Computed values

Calculations on Sc3Ni20B6 in Fm-3m with r2SCAN meta-GGA yield an Im ε_inter at ħω = 0.5 eV of 82, an Im ε_inter at ħω = 0.75 eV of 73, an Im ε_inter at ħω = 1 eV of 40, an Im ε_inter at ħω = 1.25 eV of 29, an Im ε_inter at ħω = 1.5 eV of 29 and an Im ε_inter at ħω = 2 eV of 22.
With r2SCAN meta-GGA, we obtain for Sc2RuIr in Fm-3m a mean atomic volume of 16.4 Å³/atom.
With r2SCAN meta-GGA, we obtain for Mg8IrAg2 in C2/m a L* of 85, an a* of -3, a CIELAB b* (+ yellow, − blue) of -1 and a CIE 1976 a,b chroma of 4.
With r2SCAN meta-GGA, we obtain for TaCo4Zn in F-43m a magnetic polarization J of 0.82 T and a spin polarization P at the Fermi energy of -56 %.
Calculations on Ca6Ag2Ga in Fmmm with r2SCAN meta-GGA yield a mean atomic volume of 30.6 Å³/atom.
Calculations on AgGaSiO4 in I-4 with r²SCAN shifted to the HSE06 gap yield an optical absorption edge at 1 μm⁻¹ (direct transitions only) of 4.37 eV, a calculated absorption onset relative to the band gap of 0.79 eV, an optical absorption edge at 10 μm⁻¹ (direct transitions only) of 6.39 eV, an optical absorption coefficient for vertical transitions at a wavelength of 589 nm of 0.00 per μm and an ideal solar cell efficiency for a 0.5 μm thick absorber with direct absorption only of 0.0 %.
Calculations on V3Ir2Pt in P4/mmm with r2SCAN meta-GGA yield an avg. Im ε_inter for λ from 800 to 2500 nm of 35.
Calculations on FeAm3O6 in Cmc21 with r²SCAN+U yield an EFG tensor eigenvalue V_zz for Fe of -5.12 ×10²¹ V/m² and an EFG asymmetry parameter η at the Fe site of 0.73.